DFT results

Ir$_{3}$Ru$_{3}$Nb$_{2}$ (#47) | DFT (r2SCAN) | bulk modulus B$_{0}$: 314 GPa
C$_{8}$H$_{8}$CdN$_{4}$S$_{2}$ (#15) | r²SCAN+rVV10 | bulk modulus B$_{0}$: 19 GPa
TiYO$_{3}$ (#9) | r²SCAN+U | bulk modulus B$_{0}$: 145 GPa; vs measured: TiYO3 (GdFeO3-type perovskite, Pnma): bulk modulus = 163 GPa (isothermal, from high-pressure compression)
ZnC$_{2}$O$_{4}$·4H$_{2}$O (#152) | r²SCAN+rVV10 | bulk modulus B$_{0}$: 20 GPa